Simulation summary

hydroxylated monoclinic HfO2(-111), with 2.3 terminal OH and 2.3 bridging OH per nm², Cl atom (bonded to Ta; Cl-Ta 2.33 Å) of intact adsorbed TaCl5, coverage 0.76 per nm² / HSE06 ΔSCF on r2SCAN+rVV10 geometries (remark: not checked against measurements; a bond of the surface opens) / Cl 2p3/2 BE shift from the 5-atom average of Cl bonded to Ta in gas-phase TaCl₅: -2.31 eV
ZnO(0001) (wurtzite, hydroxylated, 5.6 bridging OH/nm²), Cl atom (in ClH2Si; bonded to Si) of reacted SiH2Cl2 (split into ClH2Si (on O) and Cl (on Zn)), coverage 0.92 per nm² / PBEsol ΔSCF on r2SCAN+rVV10 geometries (remark: not checked against measurements; the slab has an unscreened polarization field; other products may be lower) / Cl 2p3/2 binding energy shift relative to Cl bonded to Si in gas-phase SiH₂Cl₂: -3.33 eV